compound, method, remark, "segregation energy from the Ru lattice interior, most stable bulk site as reference (negative = stable segregation) [eV]"
In diffusion along the (11-21)[1-100] symmetric tilt grain boundary in hcp Ru, DFT (PBEsol), the same calculation in r2SCAN missed its lab check, -0.56